Simulation summary

Rh3Ni4 (C2/m)
functional: mBEEF
density of states within about 0.2 eV of the Fermi energy: 1.547 states/eV per atom

tetragonal ordered MnIn0.5Al0.5 (P4/mmm)
functional: HLE17
density of states within about 0.2 eV of the Fermi energy: 0.765 states/eV per atom
average v_F: 3.385 10⁵ m/s
electron spin polarization in an energy window around E_F: -66.09 %

Pt5Pd2Zn (I4/mmm), -1.2% biaxial strain in the (100) plane
functional: r2SCAN
density of states within about 0.2 eV of the Fermi energy: 0.924 states/eV per atom
E(ε) − E(0): 3.273 meV/atom
average of the two in-plane principal stresses (tension taken as positive): -2.880 GPa

tetragonal Sn2Cu2Ca (I4/mmm)
functional: HSEsol+SOC
density of states within about 0.2 eV of the Fermi energy: 0.281 states/eV per atom